crystal & space group & system & theory & remark & conduction band minimum below the vacuum level [eV] & observed \\
\hline
Pd2GeO6 & - & free-standing 2D crystal & SCAN+rVV10 & - & 6.3 & - \\
orthorhombic Ba3MgGe2(010) & Ibam, orthorhombic & film 7.7 angstroms in thickness & HISS & - & 1.6 & - \\
LaAgSeTe & R-3m & (11-20) surface, 11.8 Å film & r2SCAN+rVV10 & - & 2.9 & - \\
orthorhombic CaY2Se4(110) & Imma, orthorhombic & film 8.7 angstroms in thickness & MS1 & - & 3.2 & - \\
monoclinic SnGe4Si(010) & Cm, monoclinic & 8.2 Å thick hydrogen-passivated film & GAM & - & 3.2 & - \\
B2NP & P-4m2 & (100) surface, 13.0 Å film & r2SCAN meta-GGA & - & 4.6 & - \\
rhombohedral SiP & R3m, rhombohedral & free-standing 2D crystal, 2 ML & rVV10 & - & 4.6 & - \\
orthorhombic CaAg2TeSe4(110) & Imma, orthorhombic & film 8.5 angstroms in thickness & r2SCAN+rVV10 & - & 4.7 & - \\
PbSn4Se5 & C2/m & (100) surface, 12.2 Å film & r2SCAN meta-GGA & doubtful: the cells may differ in a second way, such as a distortion that only some of them made, so their differences needn't come from the stated change & 4.1 & - \\
trigonal Ca3N2(10-11) & P-3m1, trigonal & film 14.8 angstroms in thickness & WC & - & 1.5 & - \\
rhombohedral KN3(11-20) & R-3m, rhombohedral & film 6.2 angstroms in thickness & r2SCAN meta-GGA & - & 0.6 & - \\
rhombohedral LaFAt2 & R3m, rhombohedral & free-standing 2D crystal, 3 ML & HSE06+D3 & doubtful: the result may have an error that comes from the set-up or the analysis & 3.2 & - \\
orthorhombic InGa2Sb3(110) & Cmc21, orthorhombic & film 8.6 angstroms in thickness & HSE06 hybrid DFT & - & 3.6 & - \\
LiAuH2 & R-3m & (11-20) surface, 14.1 Å film & rev-vdW-DF2 & doubtful: the k-points may have missed a band edge, or a crossing of bands & 4.2 & - \\
triclinic LaCoN3(100) & P-1, triclinic & film 4.0 angstroms in thickness & HISS+SOC & - & 2.1 & - \\
tetragonal GaP(001) & P42/mnm, tetragonal & film 3.8 angstroms in thickness & PBEsol+D3 & - & 3.6 & GaP (cubic, F-43m): electron affinity = 3.8 eV \\